First-principles data

Within transition-state theory on r2SCAN+rVV10, the reaction SnCl2(g) + H* → SnHCl2* (insertion in a surface bond) at a surface Si atom on H-terminated Si(110) (1.25 nm² cell) (remark: not checked against measurements) is found to have a decadic logarithm of the rate of passage over the barrier (s⁻¹ per empty site) starting from gas at 1 Torr and 400 °C of -7.0, a decadic logarithm of the rate of passage over the barrier (s⁻¹ per empty site) starting from gas at 1 Torr and 600 °C of -5.0, a decadic logarithm of the rate of passage over the barrier (s⁻¹ per empty site) starting from gas at 1 Torr and 800 °C of -3.7, a decadic logarithm of the rate of passage over the barrier (s⁻¹ per empty site) starting from gas at 1 Torr and 1000 °C of -2.8, a log10 k for the surface reaction of the adsorbed reactant (k in s⁻¹, 400 °C) of 0.4 and a log10 k for the surface reaction of the adsorbed reactant (k in s⁻¹, 600 °C) of 3.2.
The etch step (*NH)(*O)2SiF + HF(g) → (*O)2SiF2···*NH2 (HF adding across the Si-N back bond; NH in place of one of the site's O neighbours) on hydroxylated α-cristobalite SiO2(101) with 4.9 single silanols per nm² (1.63 nm² cell) was studied in transition-state theory on r2SCAN+rVV10 (remark: this method missed its lab check on barriers), where its log10 of the rate in s⁻¹ at which a free site reacts over the barrier with the gas at 1 Torr, 25 °C equals -6.3, its log10 of the rate in s⁻¹ at which a free site reacts over the barrier with the gas at 1 Torr, 250 °C equals -2.6, its log10 of the rate in s⁻¹ at which a free site reacts over the barrier with the gas at 1 Torr, 600 °C equals -0.6, its log10 k (k in s⁻¹) at 25 °C, starting from the adsorbed state equals -3.9, its log10 k (k in s⁻¹) at 250 °C, starting from the adsorbed state equals 3.1 and its log10 k (k in s⁻¹) at 600 °C, starting from the adsorbed state equals 6.8.